Calculated properties

cubic boron phosphide (BP) (F4̄3m), glide on (111) with slip vector 1/2[11̄0], shuffle-set slip | r²SCAN (remark: not checked against measurements) | unstable stacking fault energy (also relaxed sideways): 3550 mJ/m² | fraction of the slip at the energy's maximum (also relaxed sideways): 0.5
cubic silicon (Si) (Fd3̄m), glide on (111) with slip vector 1/6[112̄], glide set, ε_⊥ = −3% (tension positive), work against the corresponding fixed normal stress included | LDA on r2SCAN geometries (remark: not checked against measurements) | unstable stacking fault energy (relaxed only along the normal): 1929 mJ/m² | fault energy after the whole slip (relaxed only along the normal): 64.7 mJ/m²
PtSi (Pnma), slip by [010] on (101), between atomic planes 1.53 Å apart, axes b < a < c | RPBE on r2SCAN geometries (remark: not checked against measurements) | unstable stacking fault energy (also relaxed sideways): 532 mJ/m²
cubic zinc selenide (ZnSe) (F4̄3m), glide on (111) with slip vector 1/2[11̄0], shuffle set, 2% biaxial tensile strain in the slip plane | PBEsol on r2SCAN geometries (remark: not checked against measurements) | unstable stacking fault energy (relaxed only along the normal): 839 mJ/m²
cubic boron nitride (BN) (F4̄3m), glide on (111) with slip vector 1/6[112̄], glide set, biaxially stretched by 2% parallel to the slip plane | r²SCAN (remark: not checked against measurements) | unstable stacking fault energy (relaxed only along the normal): 3038 mJ/m² | fraction of the slip at the energy's maximum (relaxed only along the normal): 0.5 | greatest restoring stress (relaxed only along the normal): 65.93 GPa | fault energy after the whole slip (relaxed only along the normal): 260 mJ/m²
hexagonal AlTi₂N (P6₃/mmc), glide on (011̄0) with slip vector 1/3[21̄1̄0], interplanar spacing 0.86 Å at the slip plane | r²SCAN (remark: not checked against measurements) | unstable stacking fault energy (relaxed only along the normal): 3090 mJ/m² | fraction of the slip at the energy's maximum (relaxed only along the normal): 0.5 | greatest restoring stress (relaxed only along the normal): 33.08 GPa
hexagonal zinc oxide (ZnO) (P6₃mc), glide on (0001) with slip vector 1/3[11̄00], slip between the narrowly spaced planes (glide set), 2×10²⁰ conduction electrons per cubic centimetre | HSE06 on r2SCAN geometries (remark: not checked against measurements) | unstable stacking fault energy (relaxed only along the normal): 1015 mJ/m² | fault energy after the whole slip (relaxed only along the normal): 79.8 mJ/m²
TiO2 (P42/mnm), slip by [001] on (110), between atomic planes 0.71 Å apart | PBEsol on r2SCAN geometries (remark: not checked against measurements) | unstable stacking fault energy (also relaxed sideways): 1135 mJ/m²
hexagonal titanium (Ti) (P6₃/mmc), glide on (0001) with slip vector 1/3[21̄1̄0] | PBEsol on r2SCAN geometries (remark: not checked against measurements; the true top may lie between two points) | unstable stacking fault energy (also relaxed sideways): 403 mJ/m²
cubic cadmium telluride (CdTe) (F4̄3m), glide on (111) with slip vector 1/6[112̄], glide set, on the plane adjacent to a pre-existing intrinsic stacking fault, as in twinning | r²SCAN (remark: not checked against measurements) | unstable stacking fault energy (relaxed only along the normal, relative to the perfect crystal): 507 mJ/m² | fraction of the slip at the energy's maximum (relaxed only along the normal): 0.5 | greatest restoring stress (relaxed only along the normal): 6.28 GPa | fault energy after the whole slip (relaxed only along the normal, relative to the perfect crystal): 11.2 mJ/m²
orthorhombic zirconium disilicide (ZrSi₂) (Cmcm), glide by [100] on the (001) slip plane, glide-plane interlayer distance 1.83 Å, c the shortest and b the longest cell axis | RPBE on r2SCAN geometries (remark: not checked against measurements) | unstable stacking fault energy (also relaxed sideways): 1253 mJ/m²
cubic boron arsenide (BAs) (F4̄3m), glide on (111) with slip vector 1/2[11̄0], shuffle-set slip | LDA on r2SCAN geometries (remark: not checked against measurements) | unstable stacking fault energy (relaxed only along the normal): 3037 mJ/m²